PBEsol (partly with r2SCAN force constants) + T-matrix and Boltzmann transport gives Sb on Ga's site in wurtzite GaN (P63mc) (charge +2, no free-carrier scattering, 1e20 defects/cm³) (remark: the same calculation in r2SCAN missed its lab check on dopants that give free carriers; the defect's scattering is probably a little low) an in-plane (⊥ c) lattice thermal conductivity at 300 K of 144 W/(m·K) and a κL ∥ c at 300 K of 136 W/(m·K).
LC-ωPBE-D3(BJ)/SMD//B3LYP-D4 predicts that the aq. reaction producing SiF2(SiH3)2 + SiH4 from HF + SiF(SiH3)3 (undissociated solutes at 1 mol L⁻¹ in pure water, no explicit solvent molecules) (remark: checked against only a few measurements; the continuum hydrates HF too weakly) has a free-energy change ΔG from reactants to products at 25 °C of -113.7 kJ mol⁻¹.